Calculated properties

| compound | system | functional | remark | result |
|---|---|---|---|---|
| interface between Tl(0001) and NiGe(210) (MnP structure) | - | r²SCAN+rVV10 | - | work of separation 1.45 J/m²; work of adhesion (at most twice the metal's surface energy) 0.94 J/m²; contact angle 0 degrees; spacing 1.92 Å |
| chlorine at an interfacial interstitial position in the TiSi(010)/Si(110) contact | 0.8·10¹⁴ at./cm² | DFT (r2SCAN) | another sort of site lies lower; an idealized interface; this method failed its lab check | shift of the electron barrier (doped less clean) 0.05 eV |
| Fm-3m LaS(100) on Imma Zn2SnO4(010) [spinel (110)] | - | r²SCAN+rVV10 | this method failed a lab check: work of separation | work of separation 3.31 J/m² |
| TaRh3/BeTe(001) stack | - | r²SCAN with HSE06 band edges | this method failed its lab check | electron barrier 2.08 eV; hole barrier 0.32 eV |
| P21/m Ir4Si5(001) on P-421m BaS3(100) | - | r²SCAN+rVV10 | - | shortest distance across 2.25 Å; interface dipole 0.63 eV |
| NbSe2–ML MoSSe (S side down) interface | - | r²SCAN+rVV10 | - | unrelaxed work of separation 0.305 J/m²; spacing 3.314 Å; work function of the contact 5.757 eV; change of vacuum level on adding the sheet -0.927 eV |
| tetragonal BaTe2(112)/rhombohedral Ba2NF(0001) junction | - | r²SCAN+rVV10 with HSE06 band edges | - | valence offset (film less substrate) -0.11 eV; conduction offset (film less substrate) -0.87 eV |
| ScNiGa2/AlGaN2(10-10) stack | - | r²SCAN with HSE06 band edges | this method failed its lab check | electron barrier 2.68 eV; hole barrier 1.51 eV |
| amorphous SiO2/largely crystalline HfO2 stack with an B–Y oxide layer, 50% B and 50% Y | - | r²SCAN with HSE06's opening | a learned potential made the glass | calculated slab gap 5.055 eV |
| Cmc21 Ge2ON2(100) on I-42d SiO2(101) | - | r²SCAN+rVV10 | - | shortest distance across 1.63 Å |
| HfO2(010) (Pbca) with a trigonal CaMg2As2(0001) overlayer | - | r²SCAN+rVV10 | - | work of separation 1.25 J/m²; shortest distance across 1.94 Å; interface dipole -0.79 eV |
| Cd on ZnTe(001) | - | DFT (r2SCAN) | - | interface energy 0.23 J/m² |
| Tb/c-BN(110) stack | - | r²SCAN with HSE06 band edges | this method failed its lab check; 4f levels left out | electron barrier 2.87 eV; hole barrier 2.91 eV |
| rhombohedral KNdTe2(10-11)/trigonal BaMg2P2(10-11) junction | - | r²SCAN+rVV10 with HSE06 band edges | 4f levels left out | valence offset (film less substrate) -0.82 eV; conduction offset (film less substrate) -0.99 eV |
| ZrN on CdS(0001) | - | DFT (r2SCAN) | - | interface energy 0.51 J/m² |
| R-3m PdCoO2(0001) on R-3 NiTiO3(0001) | - | r²SCAN+rVV10 | this method failed a lab check: work of separation | work of separation 2.86 J/m² |